When CsRbMgCrH6 in P3m1 is calculated with LDA+SOC (remark: doubtful: the gap is so narrow that the bands may be crossed or inverted), the calculated band gap is 0.05 eV.
When a sheet of PbO in Pnma (2 layers) is calculated with LAK, the calculated band gap is 2.55 eV. In experiments on bulk PbO (phase not stated), the band gap is 2.0 eV.
We ran HSE06 on Ba2Sr2RhAu in P-4m2 and found that its calculated band gap is 0.00 eV.
When TaV3Se10 in Pm is calculated with HSE06+D3, the calculated band gap is 1.04 eV.
When the (1 1 0) facet of Hf4TiZr3 in Pmn2_1, orthorhombic (10.6 Å thick film) is calculated with HSE06, the calculated band gap is 0.00 eV.
When a (110)-oriented film of InNiY2 (slab thickness of about 7 Å, indexed in the ordered cell, In atoms nearest the surface replaced with Mg) is calculated with HSE06, the calculated band gap is 0.00 eV.
We ran HSE06 on the (1 0 1) facet of Cr2Rh3Zn in P4/mmm, tetragonal (5.7 Å thick film) and found that its calculated band gap is 0.00 eV.
We ran r2SCANh on Br9I3Pt4 in P1, triclinic and found that its calculated band gap is 1.45 eV.
When Sc2MnRh3 in P-3m1 is calculated with r2SCAN, the calculated band gap is 0.00 eV.
When CeRu4Sn6 in I-42m, tetragonal is calculated with HSE06, the calculated band gap is 0.18 eV.
When a (010)-oriented film of Ag3Pt (~8 Å thick ({110} of the parent cubic lattice)) is calculated with LDA, the calculated band gap is 0.00 eV.
When Ga3MgNi4 in R-3m, rhombohedral is calculated with HISS, the calculated band gap is 0.00 eV.
We ran HSEsol on the (1 1 0) facet of Cd3HgS4 in Pmn2_1, orthorhombic (10.8 Å thick film) and found that its calculated band gap is 2.23 eV.
We ran HSE06 on La2PdN2 in I4/mmm and found that its calculated band gap is 0.65 eV.
We ran LDA on the (0 0 1) facet of Ag3Au2 in Immm, orthorhombic (21.5 Å thick film) and found that its calculated band gap is 0.00 eV.
We ran r2SCAN on Ge4Mo3Si4W in Immm, orthorhombic and found that its calculated band gap is 0.00 eV.
When the (0 0 1) facet of NiRh8 in I4/mmm, tetragonal (5.6 Å thick film) is calculated with HSE06, the calculated band gap is 0.00 eV.
When the (1 0 0) facet of Ag8Sc in I4/mmm, tetragonal (8.6 Å thick film) is calculated with r2SCAN+SOC, the calculated band gap is 0.00 eV.
We ran PBEsol on the (11-20) facet of Co3IrNi2 in P3m1, trigonal (7.7 Å thick film) and found that its calculated band gap is 0.00 eV.
We ran HISS on the (0 1 0) facet of CoNi3Pt2 in Cm, monoclinic (7.9 Å thick film) and found that its calculated band gap is 0.00 eV.
When the (1 0 0) facet of Au2PbY2 in P4_2/mnm, tetragonal (4.0 Å thick film) is calculated with HSE06, the calculated band gap is 0.00 eV.
We ran M06-SX on Ca6SeTe5 in C2/m and found that its calculated band gap is 2.56 eV.
When the (11-20) facet of HgSSn in P3m1, trigonal (3.9 Å thick film) is calculated with HSE06, the calculated band gap is 1.89 eV.
When Cs2MgSi in Cmcm, orthorhombic is calculated with B1WC, the calculated band gap is 0.95 eV.
We ran HSE06 on NiPd3Se8Sr4 in C2/m, monoclinic and found that its calculated band gap is 1.06 eV.
We ran mBEEF on O2Sn in P4_2/nmc, tetragonal and found that its calculated band gap is 1.45 eV. Experiment gives O2Sn (tetragonal, P42/mnm) a band gap of 3.6 eV.
When Pd3Se4Tl2 in Fmmm, orthorhombic is calculated with HSEsol, the calculated band gap is 0.76 eV.
When the (1 1 0) facet of Co2HfSc in P4/mmm, tetragonal (8.8 Å thick film) is calculated with HSE06, the calculated band gap is 0.00 eV.
We ran MS0 on the (110) surface of BaCu4P2 in C2/m (3.8 Å film) and found that its calculated band gap is 0.00 eV.
When Co3Nb4Rh in Fmm2, orthorhombic is calculated with HSE12s+SOC, the calculated band gap is 0.00 eV.
We ran HSE06 on a (101)-oriented film of BaMg (≈12 Å thick, Ba → Ca substitution at the outermost Ba sites) and found that its calculated band gap is 0.00 eV.
We ran HSE06 on tetragonal CaO4W and found that its calculated band gap is 5.74 eV.